DFT results

Task: estimate the r2SCAN+rVV10 result for substitutional nitrogen at the O site in the 180° polarization domain wall lying on (010) in Pca2_1 HfO2 (with the tetragonal pattern reversed and the polar layers in register, which is locally Pbca, at -2% biaxial strain across the polar axis, charge -1, defect at (0.25, 0.75, 0.25) of the non-polar parent's cell, 3-fold O site, one defect per 52 Å² of wall, wall moving with oxygen crossing the cation plane) (remark: not checked against measurements).
Answer: barrier for the same area of wall without the defect 0.739 eV